First-principles data

According to r²SCAN, Ba2LaFeO6 in Fm-3m (remark: not the ground state) has a volume per atom of 14.8 Å³ per atom.

According to GGA-PBEsol, IrPt<sub>2</sub>CuAl<sub>8</sub> in C222 has a DOS within ~0.4 eV of E<sub>F</sub> of 0.413 states/eV per atom.

According to HSE, V<sub>Al</sub><sup>0</sup> (site 3 of 3) in Al<sub>7</sub>NAs<sub>6</sub> in R3 (42-atom cell) has a largest single-site spin moment (m<sub>max</sub>) of 0.325 Bohr magnetons.

At the r2SCAN+D3(BJ) level, AgAs<sub>2</sub>(001) in P2<sub>1</sub>/c (11.6 Å film) shows an ionization energy of 4.86 eV.

According to GGA-PBEsol, Ca<sub>2</sub>Cu<sub>3</sub>Zn in P6<sub>3</sub>/mmc has an E<sub>form</sub> of -0.13 eV/atom.

At the HSE level, Pb<sub>Ta</sub> (site 2 of 3) in ZrTaC<sub>2</sub> in P3m1 (1 in 9) shows an energy of substitution of 8.30 eV.

According to rVV10, a film, in (010) orientation, of Sc<sub>3</sub>Sb<sub>2</sub>Te (about 12 Å thick ({110} on the underlying cubic axes), with Nb for the outermost Sb) has a work function of 3.84 eV.

At the optB88-vdW level, WSTe in Pm shows a hole effective mass (harmonic mean over directions) of 1.279 mₑ.

At the GGA-PBEsol level, Rb<sub>2</sub>Te<sub>5</sub>(110) in C2/m (6.7 Å film) shows a calculated lowest direct band-gap energy E<sub>dir</sub> of 1.111 eV.

At the r²SCAN level, Co substituting for Ru in MnRuNiAl in F-43m (1 in 8) shows an energy of substitution of -0.10 eV.

According to DFT-LDA, GaAl<sub>4</sub>As<sub>2</sub>Sb<sub>3</sub>(010) in Cm (8.4 Å film) has an ionization energy of 5.18 eV.

At the PET-OMat-S (machine-learned potential) level, V<sub>Ba</sub><sup>0</sup> in Na<sub>2</sub>Ba<sub>2</sub>UO<sub>2</sub>S<sub>4</sub> in P-1 (44-atom cell, from the pure elements) shows a ΔE<sub>f</sub> of 5.77 eV.

At the BEEF-vdW level, Zr<sub>Y</sub> (6-fold site) in Y<sub>7</sub>FeI<sub>12</sub> in R-3 (1 in 14) shows a total spin moment m<sub>s</sub> of the cell of 1 Bohr magnetons and a largest single-site spin moment (m<sub>max</sub>) of 1.135 Bohr magnetons.

According to GGA-PBEsol, Cd<sub>Ga</sub> (14-fold site) in Ru<sub>3</sub>PtGa<sub>4</sub> in R-3m (1 in 16) has an energy of substitution of 1.62 eV.

According to AM05, ZrInSb<sub>2</sub> in Amm2 has a DOS within ~0.2 eV of E<sub>F</sub> of 0.323 states/eV per atom and a Fermi-surface average of v<sub>F</sub> of 6.877 10⁵ m/s.

At the HISS level, V<sub>As</sub><sup>0</sup> (site 4 of 6) in NbMo<sub>3</sub>As<sub>6</sub> in Cm (30-atom cell) shows a DOS within ~0.4 eV of E<sub>F</sub> of 0.320 states/eV per atom.

According to r²SCAN, Fe<sub>Mo</sub> in A15 Mo<sub>3</sub>Pt in Pm-3n (1 in 24) has an energy of substitution of 0.45 eV.

According to v2-sregTM, Ru<sub>2</sub>PtGa<sub>3</sub>(110) in P4/mmm (8.6 Å film) has a DOS within ~0.2 eV of E<sub>F</sub> of 0.723 states/eV per atom.

At the DFT-LDA level, TiTaW(11-20) in P3m1 (11.3 Å film) shows a DOS within ~0.2 eV of E<sub>F</sub> of 1.208 states/eV per atom.

At the r²SCAN level, TiAlV<sub>2</sub>C<sub>4</sub>(010) in C2/m (5.9 Å film) shows a surface formation energy of 3.04 J/m2.

According to vdW-DF-C09, MgCd<sub>2</sub>Hg<sub>2</sub>Te<sub>5</sub>(010) in Imm2 (9.2 Å film) (remark: doubtful: it includes the strain energy of another functional's geometry) has a surface formation energy of 0.37 J/m2.

At the HSE level, CdSbO<sub>2</sub>Cl(110) in P2<sub>1</sub>/m (13.2 Å film) shows an avg. NN distance r<sub>NN</sub> of 2.163 Å, a distance between the top and bottom atomic planes of the slab of 12.41 Å and a shortest interatomic distance of 1.949 Å.

According to MACE-MPA-0 (machine-learned potential), P<sub>O</sub> (4-fold site) in T′-La<sub>2</sub>CuO<sub>4</sub> in I4/mmm (1 in 20) has an energy of substitution of 6.37 eV.

According to r²SCAN, a freestanding sheet of Hf<sub>2</sub>ZrS<sub>3</sub>Se<sub>3</sub> in P31m (1 layer) has a calculated E<sub>gap</sub> of 1.12 eV.